Simulation summary

DFT-PBEsol predicts that Ca2SiGeO6 (space group Fm-3m) has an electron effective mass of 0.30 electron masses. WC gives WMoNb4C2N4 (space group Cm) a density of states within about 0.4 eV of the Fermi level of 0.209 states/eV per atom.